DFT results

At the r²SCAN level, La3Ni2Cu3 (space group Cmcm) (species: B N2) shows an energy given off on taking up solid B of 0.94 eV per B atom, a mass that the first step takes up as B of 0.6 %, an energy given off on taking up N2 of 5.67 eV per molecule and a mass that the first step takes up as N2 of 1.2 %.